Ir(cyclo[CCHCHCHCH]) adspecies on the (100) surface of iridium | RPBE//rev-vdW-DF2 (remark: the same calculation in rev-vdW-DF2 missed its lab check; an adsorbate's ring lies on the surface, and has nearly left its metal) | formation energy referenced to solid Ir and gas-phase CH4 and H2 6.49 eV
Si–H bond breaking in the silicon cluster model Si(SiH3)2F–H by the OH⁻ anion and N(CH3)4⁺ cation in aqueous solution, extra explicit H2O: 3, etchant: 1 mol/L, preassociated, mechanism: associative | ωB97M-V/C-PCM//B3LYP-D4 (remark: this method missed its lab check; the change with temperature is unreliable) | log10 of the Eyring rate constant per bond (s⁻¹) at 80 °C and 1 M preassociated etchant 6.3